DFT results

With r²SCAN, we obtain for UPdSn (P63/mmc) a n(Sn 5s) per atom summed over filled states of 1.2, an occupied Sn 5s band centre relative to EF of -7.91 eV, a n(Sn 5p) per atom summed over filled states of 2.5 and an occupied Sn 5p band centre relative to EF of -3.01 eV.

With r²SCAN, we obtain for Ca3Mg3In2 (No. 189) a n(In 5s) per atom summed over filled states of 1.7, an occupied In 5s band centre relative to EF of -5.41 eV, a n(In 5p) per atom summed over filled states of 3.5 and an occupied In 5p band centre relative to EF of -1.53 eV.

Calculations on Pd12AgSn3 (No. 123) with r²SCAN yield a shortest Pd–Sn distance of 2.77 angstrom, a nearest-neighbour Pd–Pd distance of 2.81 angstrom and a shortest Pd–Ag distance of 2.82 angstrom.

Calculations on Ba4PdCuZn2 (P-6m2) with r²SCAN+rVV10 yield a shortest Cu–Zn distance of 2.61 angstrom, a shortest Pd–Zn distance of 2.61 angstrom, a shortest Ba–Cu distance of 3.35 angstrom and a shortest Ba–Pd distance of 3.37 angstrom.

Calculations on SrPtAuAl2 (No. 129) with r²SCAN yield an imaginary part of the interband dielectric function at 3 eV of 4.9 and an imaginary part of the interband dielectric function at 5 eV of 5.3.

With r²SCAN+rVV10, we obtain for Tl4Au6S5 (No. 157) a formation enthalpy of -0.22 eV/atom.

Calculations on K2TiI4Cl2 (C2/m) with r²SCAN+rVV10 yield a splitting of the top two valence bands of 0.26 eV.

Calculations on NaScCl4 (C2/c) with r²SCAN+rVV10 yield an electron band mass of 4.10 m_0.